{"compound": "amorphous Al0.8Zr0.2O1.37N0.15 on GaN", "method": "r²SCAN", "remark": "a learned potential made the glass", "insulator density [g/cm^3]": 3.585, "high-frequency dielectric constant of the insulator": 3.282}
{"compound": "a-Ti0.7Al0.3O1.35N0.34 on top of Si", "method": "r²SCAN", "remark": "a learned potential made the glass; this method failed its lab check", "insulator density [g/cm^3]": 3.462, "high-frequency dielectric constant of the insulator": 5.023}